According to r2SCAN, HfZr$_{2}$C$_{3}$ (I4/mmm) has a V/N of 12.9 A^3/atom.
According to HISS, Sn at the Si position in CrB-type zirconium monosilicide (on 1 of 12 sublattice sites) has a DOS near E$_{F}$ (about ±0.4 eV) of 0.262 states/eV per atom.
According to r2SCAN, a neutral Te interstitial in Pt$_{2}$Te$_{3}$ (R-3c) (30 atoms per supercell) has a DOS near E$_{F}$ (about ±0.4 eV) of 0.497 states/eV per atom.
At the vdW-DF-cx level, CaMnF$_{6}$ (R-3) shows a highest spin magnetic moment among all atomic sites of 2.598 Bohr magnetons.
According to rVV10, a two-dimensional structure of SrThBr$_{6}$ (Pmma) (2-layer-thick film) has a computed band gap of 2.33 eV.
According to PBEsol, RaCoN$_{3}$(0 1 0) surface (C2/m) (4.5 Å thick layer) has an IP of 2.57 eV.
According to MACE-MPA-0 (machine-learned potential), Al$_{8}$P$_{5}$As$_{3}$ (Pm) has a ΔE$_{f}$ of -0.57 eV atom⁻¹.
At the PBEsol level, Cu substituting for Pd (site 2 of 3) in La2Pd4AuSb3 (C222) (1 in 12) shows a unit-cell edge length a of 6.339 angstrom, a lattice constant b of 6.420 angstrom, a lattice parameter c of 10.60 angstrom, an average distance from the dopant site to its 4 nearest neighbors of 2.620 angstrom and a change in average atomic volume of -0.610 %.
At the HSE06 level, neutral Zn on the Te site in Cd$_{2}$ZnS$_{2}$Te (Cm) (36 atoms per supercell) shows a computed widest gap in the density of states around E$_{F}$ of 1.179 eV and a computed energy separation between the highest filled and lowest empty states of 1.179 eV.
At the PET-OMat-S (machine-learned potential) level, Fe at the Cu position in Pt$_{7}$Cu$_{2}$ (P-31m) (on 1 of 6 sublattice sites) shows a substitution energy of -0.38 eV.
According to LDA, Co$_{3}$PdNi$_{2}$(1 1 0) surface (P4/mmm) (7.1 Å thick layer) has a DOS near E$_{F}$ (about ±0.2 eV) of 1.500 states/eV per atom, a spin polarization near E$_{F}$ of -81.48 % and a highest spin magnetic moment among all atomic sites of 1.920 Bohr magnetons.
According to PBEsol, La$_{2}$PbTiO$_{6}$ (R3) has a unit-cell edge length a of 5.890 angstrom and a lattice parameter c of 15.15 angstrom.
According to BEEF-vdW, Y$_{6}$MoSb$_{2}$ (P-62m) has a DOS near E$_{F}$ (about ±0.2 eV) of 0.741 states/eV per atom.
At the HSE06 level, potassium chromium disulfide(10-10) surface (P-3m1) (12.4 Å thick layer) shows an electron affinity of 2.79 eV.
At the r2SCAN+rVV10 level, Cu substituting for Al in Fe2Al3Si (Fd-3m) (1 in 12) shows a DOS near E$_{F}$ (about ±0.4 eV) of 0.531 states/eV per atom.
At the PBEsol+DMFT level, MnCoGe(0 1 0) surface (Pnma) (5.6 Å thick layer) shows a maximum PM-phase persistent d-shell moment of 3.689 Bohr magnetons and a largest equal-time local magnetic moment of any d shell of 3.809 Bohr magnetons.
At the PBEsol level, Hg at the In position (site 1 of 4) in In$_{4}$GaAl$_{2}$N$_{7}$ (Cm) (on 1 of 8 sublattice sites) shows a substitution energy of 3.16 eV.
At the r2SCAN level, Hf$_{2}$Ta$_{3}$VC$_{6}$(1 0 0) surface (C2/m) (4.7 Å thick layer) shows an average nearest-neighbor distance of 2.155 angstrom, a distance between the top and bottom atomic planes of the slab of 3.136 angstrom and a minimum atomic pair distance r$_{min}$ of 2.116 angstrom.
At the PET-OMAD-S (machine-learned potential) level, Ta2W3 (P4/mmm) shows a Hill-averaged shear modulus G$_{H}$ of 75.29 GPa, a Young's modulus (Voigt–Reuss–Hill average) of 204.8 GPa, an elastic stiffness constant C$_{11}$ of 344.9 GPa, an elastic stiffness constant C$_{12}$ of 197.5 GPa, an elastic stiffness constant C$_{13}$ of 193.5 GPa and an elastic stiffness constant C$_{33}$ of 338.8 GPa. Measurements on Ta0.4W0.6 (alloy, Im-3m) find a Young's modulus of 290 GPa (polycrystal, powder metallurgy, read from smoothed curve).
According to HSE06, As at the Si position (site 3 of 3) in PtPdSi (Pm) (on 1 of 12 sublattice sites) has a substitution energy of 1.38 eV.
According to r2SCAN, Li substituting for Ti (site 2 of 2) in gamma-Ti3O5 (C2/c) (1 in 12) has a unit-cell edge length a of 10.07 angstrom, a lattice constant b of 5.034 angstrom, a lattice parameter c of 7.104 angstrom, an average distance from the dopant site to its 6 nearest neighbors of 2.125 angstrom and a change in average atomic volume of -0.898 %.
According to HISS, Ge substituting for Al in Ag7Al (P4/mmm) (1 in 4) has a DOS near E$_{F}$ (about ±0.4 eV) of 0.236 states/eV per atom.
At the HSE06 level, Li substituting for Na (site 2 of 2) in KNa2BiBr6 (R3) (1 in 6) shows a computed widest gap in the density of states around E$_{F}$ of 4.374 eV and a computed energy separation between the highest filled and lowest empty states of 4.374 eV.
According to HSEsol+SOC, Pb$_{3}$S$_{2}$Se(1 0 0) surface (Immm) (8.4 Å thick layer) has a computed minimum vertical band gap of 1.435 eV.